Simulation summary

Crystal	Space group	Theory	Remark	ΔHf [eV/atom]	measured
cesium scandium sulfide (CsScS2)	No. 194	revTPSS	doubtful: it includes the strain energy of another functional's geometry	-1.79	-
calcium cobalt ruthenium germanide (CaCoRuGe2)	No. 119	LDA	-	-0.54	-
NbNiGe	P4/nmm	WC	doubtful: it includes the strain energy of another functional's geometry	-0.51	-
BaCa4O5	C2/m	vdW-DF-cx	-	-3.11	-
Zr2Cu2GeSiP2	No. 115	PET-MAD-S 1.6 (machine-learned potential)	-	-0.78	-
Au-Pd-Sn compound Au2PdSn	No. 119	MACE-MPA-0 (machine-learned potential)	-	-0.21	-
Cd2Zn5S4Se3	No. 160	LDA	doubtful: it includes the strain energy of another functional's geometry	-0.72	-
barium silver copper arsenide (Ba2AgCuAs2)	No. 187	MACE-MPA-0 (machine-learned potential)	-	-0.76	-
ordered Ge0.4Si0.6	No. 8	PBEsol	-	0.01	-
AgAuCuVTe4	No. 16	r2SCAN+SOC	doubtful: it includes the strain energy of another functional's geometry	-0.24	-
calcium silver selenide (CaAg2Se4)	No. 88	WC	doubtful: it includes the strain energy of another functional's geometry	-0.49	-
scandium copper manganese germanide (ScCuMnGe2)	No. 119	HSE06	doubtful	-0.39	-
lanthanum scandium platinum silicide (LaScPtSi2)	No. 119	PET-MAD-S 1.6 (machine-learned potential)	-	-1.05	-
tungsten vanadium nitride (WVN)	No. 12	PBEsol	-	-0.60	-
barium zirconium titanium oxide (Ba2ZrTiO6)	No. 225	LDA	-	-3.59	-
Pd2CuAgSn8	I4/mmm	r2SCAN	-	-0.11	-
ordered Hf0.5Ti0.5Ge	No. 166	BEEF-vdW	-	-0.47	-
SrCa2Se3	P-3m1	optB88-vdW	-	-2.31	-
ZnSiO3	No. 161	PBEsol	-	-2.15	ZnSiO3 (phase not stated): formation enthalpy = -1263 kJ/mol (298 K)
In2Ga3P3Te3	No. 25	HSE06	doubtful: it includes the strain energy of another functional's geometry	-0.39	-
Mg2ZnCd3S2Se4	No. 1	PBEsol	-	-0.84	-
Sc-Cu-Ga compound Sc2CuGa3	No. 156	SOGGA	-	-0.62	-
CaBi2ZrO6	R3	MACE-MPA-0 (machine-learned potential)	-	-2.38	-
Sr2Y2AgAuSe2Te4	No. 38	vdW-DF3-opt1	-	-1.36	-
vanadium telluride (V3Te)	No. 223	LDA	-	-0.23	-
calcium tin telluride (Ca2SnTe3)	No. 164	r2SCAN	-	-1.34	-
In-Mn-Sn compound InMnSn	No. 129	AM05	-	0.08	-
CsSrCO3F	No. 187	RPA@r2SCAN	-	-2.60	-
Ba2NiCu	R3m	PBEsol	-	-0.01	-
tantalum zirconium molybdenum carbide (Ta2ZrMoC4)	No. 47	PBEsol	-	-0.57	-
WVS2Se2	P3m1	rVV10	-	-0.75	-
cesium rubidium indium iodide (CsRbIn2I4)	No. 5	LDA	-	-1.24	-